Computed values

SOGGA run on ZrRhPdAu (space group Pmmm) (remark: without LO-TO splitting) finished: ω_max(Γ) = 204 1/cm